First-principles data

| Compound | Symmetry | Theory | Ca quadrupolar coupling constant C_Q (absolute value) [MHz] | Highest ν_NQR(Ca) [MHz] | V_zz(Cu) [×10²¹ V/m²] | Asymmetry parameter of the electric field gradient at Cu | Cu quadrupolar coupling constant C_Q (absolute value) [MHz] | Highest ν_NQR(Cu) [MHz] |
|---|---|---|---|---|---|---|---|---|
| CsCaCuF6 | Imma | r²SCAN | 4.33 | 0.878 | 5.55 | 0.01 | 29.5 | 14.8 |